Calculated properties

[rev-vdW-DF2] pristine Co(0001), ordered monolayer of the alcohol C4H10O (R-OH → RO* + ½ H2, R = butyl), 4.76 molecules per nm², 1 per cell (remark: this kind of calculation missed its lab check): monolayer thickness (from the uncoated surface's top atom to the molecules', not counting H) = 5.5 Å
[HSE06-D3//r²SCAN+rVV10] SiMe3(NHSiMe3) adsorbed on β-Si3N4(0001) with 6.0 OH and 6.0 NH per nm², coverage 0.67 per nm², intact (remark: not checked against measurements; the surface is metastable, as it has a lower form): adsorption energy (negative if bound) = -0.94 eV
[transition-state theory on optB88-vdW//r²SCAN+rVV10] bare Mo(110) surface, MoOCl4 adsorbed on a full inhibitor layer of butylphosphonic acid (bound by BuPO3H2 → PC4H10O3* + ½ H2; 5.9 per nm²), less one molecule per cell,, 1.54 nm² cell (remark: not checked against measurements; each molecule is taken to wait as the bound ion; the adsorbed precursor is ionized, so this holds only at about one per cell; the reference layer relaxed to a lower form; with estimated vibrations): Arrhenius activation energy of molecular desorption (400 °C) = 2.33 eV, log10 of the rate constant of molecular desorption in s⁻¹ (250 °C) = -5.9, log10 of the rate constant of molecular desorption in s⁻¹ (400 °C) = -0.8, log10 of the rate constant of molecular desorption in s⁻¹ (550 °C) = 2.3
[HISS] quartz (SiO2) (P3221), interstitial Cu atom, net spin 1 μB at charge 0 and 0 μB at charge -1, in a metastable form at charge -1 (remark: one charge is never the lowest (negative U); such values missed their lab check): vertical emission energy if radiative (electron capture at charge 0) = 0.64 eV, vertical photoionization energy (electron release from charge -1) = 3.93 eV, vertical emission energy if radiative (hole capture at charge -1) = 5.05 eV, vertical photoionization energy (hole release from charge 0) = 8.33 eV
[CCSD(T)//ωB97X-D3(BJ)] the gas-phase dissociative ionization e⁻ + Al(OAc) → Al⁺ + OAc + 2 e⁻ (remark: not checked against measurements): thermochemical threshold energy at 0 K = 11.40 eV
[r²SCAN+rVV10+SOC] single S-for-W substitution in a freestanding 2H-WS2 monolayer strained in plane to εxx = εyy = +2% (remark: such values missed their lab check): transition level above valence band (+1/0) = -0.17 eV, transition level below conduction band (+1/0) = 1.59 eV, transition level relative to the vacuum level (+1/0) = -5.96 eV, transition level above valence band (0/-1) = 1.29 eV, transition level below conduction band (0/-1) = 0.14 eV, transition level relative to the vacuum level (0/-1) = -4.50 eV
[HSE06 ΔSCF on r²SCAN+rVV10 geometries] a-Al2O3 (7.2 OH/nm²), surface Al atom (bonded to 5 O, and to O of the adsorbate; 2.0 Å below the adsorbate-free surface's top heavy atom) beside intact adsorbed EtOH, coverage 0.90 per nm² (remark: one small patch, and a learned potential made the glass; the surface is metastable, as it has a lower form): core-level Al 2p3/2 binding-energy shift (relative to the substrate's own line) = 0.82 eV
[harmonic transition-state theory on r²SCAN+rVV10//rev-vdW-DF2] elementary step *IrF → *Ir + *F on Ir(111) (remark: the same calculation in rev-vdW-DF2 missed its lab check on barriers): log10 of the forward rate constant in s⁻¹ (200 °C) = -2.5, log10 of the forward rate constant in s⁻¹ (300 °C) = 0.1, log10 of the forward rate constant in s⁻¹ (400 °C) = 2.0, log10 of the backward rate constant in s⁻¹ (300 °C, per site at unit coverages) = 12.8
[r²SCAN] SiC (F-43m), 30° Shockley partial, Burgers vector 1/6⟨112⟩, line along ⟨110⟩, glide plane (111), core structure: shuffle set, without the glide set's core column, dipole array with cores 14 Å apart (remark: not checked against measurements; the cell has little or no gap, so it may not be converged): smallest bond angle (at the Si core) = 102 degrees, largest bond angle (at the Si core) = 119 degrees
[r²SCAN with semicore states] a-InGaZnO (In:Ga:Zn = 2:2:1), O atom (bonded to 2 In, 1 Ga and 1 Zn at 1.93 to 2.30 Å), defect-free, quenched sample 6 (remark: such values missed their lab check; a learned potential made the glass): quadrupole coupling C_Q of ¹⁷O = 2.12 MHz
[PBEsol ΔSCF on r²SCAN+rVV10 geometries] a-HfO2 (6.7 OH/nm²), C atom (bonded to 4 C) of intact adsorbed tBuCOOH, coverage 0.84 per nm² (remark: its lab check passed, but had no case like this; one small patch, and a learned potential made the glass; at best metastable, as a reacted form is lower): core-level C 1s binding energy (from the vacuum level of the adsorbate-free surface, calibrated to one measured line) = 290.57 eV
[r²SCAN+rVV10] one Mo atom on free-standing monolayer 1H-MoS2 with three empty S columns about one ring, at the transition state for passing through: distance from the sheet's mid-plane = 0.08 Å, Bader charge of Mo = 0.34 e, Hirshfeld moment of Mo = 0.00 μB, net spin moment = 0 μB, shortest Mo-Mo distance = 2.31 Å, deformation energy of the sheet = 1.87 eV
[r²SCAN] amorphous form of InGaZnO4, Zn atom (neighbours O at 1.95, 2.00, 2.00 and 2.08 Å; nearest metal In at 2.97 Å; 2.24 Å from the defect) at an O vacancy (charge +1; the missing O was bonded to 2 In, 1 Ga and 1 Zn; nearest metals Zn at 2.2 Å, In at 2.3 Å, In at 2.3 Å, Ga at 2.5 Å and Zn at 3.3 Å) (remark: not checked against measurements; a learned potential made the glass; the structure isn't a minimum in HSE06; it may ionize in a larger cell; the isotropic part lacks core polarization; this form is never the stable one in HSE06): isotropic ⁶⁷Zn hyperfine coupling = 28.1 MHz, principal ⁶⁷Zn hyperfine value (smallest in size) = 24.0 MHz, principal ⁶⁷Zn hyperfine value (middle in size) = 25.6 MHz, principal ⁶⁷Zn hyperfine value (largest in size) = 34.6 MHz
[ωB97M-V//ωB97X-D3(BJ)] unimolecular decomposition RuH2(PF3)3⁻ → H + RuH(PF3)3⁻ in vacuum (remark: not checked against measurements): dissociation energy at 0 K = 2.48 eV
[HSE] ferroelectric orthorhombic (Pca2_1) Hf0.5Zr0.5O2 with 1.56% uncompensated oxygen vacancies (per O site), stress-free, one quasi-random Hf16Zr16O63 cell, single domain, axis 1 the long one and 3 along the polarization as counted from fluorite (remark: not checked against measurements): elastic constant C11 = 368 GPa, elastic constant C22 = 406 GPa, elastic constant C33 = 391 GPa, elastic constant C23 = 129 GPa, elastic constant C13 = 105 GPa, elastic constant C12 = 142 GPa
[LAK on r²SCAN geometries] a-InGaZnO (In:Ga:Zn = 1:1:4), Zn atom (bonded to 3 O; 3.88 Å from the defect) at an O vacancy holding two H (charge 0; as two H on metals; the missing O was bonded to 1 In and 3 Zn; nearest metals Zn at 1.9 Å, Zn at 2.1 Å, Zn at 2.3 Å, In at 2.6 Å and Zn at 3.1 Å) (remark: such values missed their lab check; a learned potential made the glass): quadrupole coupling C_Q of ⁶⁷Zn = 45.1 MHz
[transition-state theory on ωB97M(2)//PBE0-D3(BJ)] the gas-phase reaction InMe2(dmp) + HF → InMe2F + NMe2Pr, dmp: 3-dimethylaminopropyl (remark: not checked against measurements; the barrier from the reactants' complex may be much higher): log10 of the rate per molecule in s⁻¹ under 100 Pa of the co-reactant (200 °C) = -0.6, log10 of the rate per molecule in s⁻¹ under 100 Pa of the co-reactant (300 °C) = 0.0, log10 of the rate per molecule in s⁻¹ under 100 Pa of the co-reactant (400 °C) = 0.4
[a collision-limit estimate on r²SCAN-D4//PBE0-D3(BJ)] the gas-phase reaction ZnH(SMe) → ZnH + SMe (remark: not checked against measurements): log10 of an upper bound on the high-pressure rate constant in s⁻¹ (200 °C) = -18.1, log10 of an upper bound on the high-pressure rate constant in s⁻¹ (300 °C) = -12.0, log10 of an upper bound on the high-pressure rate constant in s⁻¹ (400 °C) = -7.7
[RPA@PBEsol//r²SCAN+rVV10] HfCl4 on Si(100)-(2×1) with each dimer atom capped by a single H, coverage 0.85 per nm², intact (remark: not checked against measurements): adsorption energy (negative if bound) = -0.39 eV
[RPBE] Sn_3 on clean tetragonal W2N(001) (β-Mo2N structure), lowest form found, unreacted with the surface (remark: the same calculation in r2SCAN+rVV10 missed its lab check; the surface is metastable, as it has a lower form): binding energy per atom against isolated adatoms (positive if bound) = -0.27 eV, energy to detach one atom as an isolated adatom = 0.09 eV, binding energy per atom against free atoms (positive if bound) = 3.65 eV
[r²SCAN ΔSCF] a-InGaZnO (In:Ga:Zn = 4:1:1), Zn atom (neighbours O at 1.96, 2.04 and 2.04 Å; H at 1.75 Å; nearest metal In at 3.01 Å; 1.75 Å from the defect) at an O vacancy holding two H (charge 0; as two H on metals; the missing O was bonded to 2 In, 1 Ga and 1 Zn; nearest metals Ga at 2.0 Å, In at 2.4 Å, Zn at 2.4 Å, In at 2.5 Å and In at 3.2 Å) (remark: not checked against measurements; a learned potential made the glass): core-level Zn 2p binding-energy shift (relative to its element's mean in the defect-free film) = 0.37 eV
[r²SCAN+rVV10 on rescaled r²SCAN geometries] Ta2N (P-31m), F trapped at a vacancy of N, the lowest of the inequivalent N sites, F next to 4 Ta and 2 N (remark: not checked against measurements; includes the vacancy's move to another kind of site): binding energy of interstitial F to the vacancy (positive if they attract, without zero-point energy) = 0.89 eV, binding energy of interstitial F to the vacancy (positive if they attract, with zero-point energy from r2SCAN) = 0.89 eV
[r²SCAN-D4//ωB97X-D3(BJ)] gaseous (CF3)2CHOH, name: hexafluoroisopropanol: adiabatic ionization energy = 10.92 eV
[PBEsol on rescaled r²SCAN geometries] Cu (Fm-3m), free-standing 2.27 nm thick (111) film, 11 atomic layers, 300 K, current along [10-1] (remark: not checked against measurements): ballistic conductance per width (Fermi level shifted by -0.2 eV) = 34.0 G₀/nm, ballistic conductance per width (Fermi level shifted by -0.1 eV) = 34.4 G₀/nm, ballistic conductance per width (Fermi level shifted by +0.1 eV) = 35.0 G₀/nm, ballistic conductance per width (Fermi level shifted by +0.2 eV) = 35.0 G₀/nm